First-principles data

1. initially clean Al(111) surface with F at a coverage of 7.3 × 10¹⁴ cm⁻², recoil ejection of AlF from the surface, outward-normal kick to the whole AlF group incl. shared ligands, 7 Al-Al and 1 F-Al bonds to the surface, Al 4.69 Å below the highest atom, 0.83 nm² cell, 0 K, single trajectory at 5.364 eV recoil: r2SCAN molecular dynamics peak restoring force on the AlF group 2.18 eV/Å, outward normal displacement Δz of AlF at the force maximum 0.93 Å, off-normal angle of the AlF trajectory as it gets clear of the surface 31 degrees, lateral center-of-mass kinetic energy of AlF upon detachment from the surface 0.04 eV, rovibrational kinetic energy of AlF as it clears the surface 0.35 eV, lattice kinetic energy as the departing AlF clears the slab 0.53 eV